Calculated properties

At the DFT-r2SCAN level, AlGaSe2 [I4/mcm] shows a m_e* of 0.31 m_e.
At the PET-OMat-S (machine-learned potential) level, AgCu3Ru2 [Amm2] shows a G_H of 31.27 GPa, a VRH-averaged elastic modulus E of 88.30 GPa, a Poisson's ratio (Voigt–Reuss–Hill average) of 0.412, a longitudinal sound speed in the polycrystalline material of 4.551 km/s, a v_t (polycrystal) of 1.762 km/s and an elastic-constant Debye temperature T_D of 248.2 K.
According to DFT-PBEsol, Hg3MgS2Se2 [R3m] (under biaxial strain of -1% in the (0001) plane) has a computed E_g of 0.00 eV.
At the PET-OMat-S (machine-learned potential) level, Mn2Ni3Pt2Ru3 [P4/mmm] shows an elastic constant C44 of 120.7 GPa, a Poisson's ratio (Voigt–Reuss–Hill average) of 0.325, a longitudinal sound speed in the polycrystalline material of 5.177 km/s, a v_t (polycrystal) of 2.639 km/s and an elastic-constant Debye temperature T_D of 371.7 K.
According to r2SCAN+D3(BJ)-ATM, O8Ta3Ti [I-42m] has a net spin moment of 0.25 μ_B/atom.
At the DFT (LDA) level, C4H9NO2Se [P-1] (pressure: 1.5 GPa) shows a m_e* of 2.09 m_e.
At the PET-OMat-S (machine-learned potential) level, scheelite-type BaMoO4 [I4_1/a] (under biaxial strain of +3% in the (001) plane) shows an energy relative to the unstrained structure of 8.195 meV atom⁻¹ and a mean in-plane normal stress in the tension-positive convention of 2.380 GPa.
At the rev-vdW-DF2 level, Sn2H2Cl4 [P21/c] (remark: doubtful) shows an orientationally averaged effective hole mass (harmonic average) of 2.449 m_e.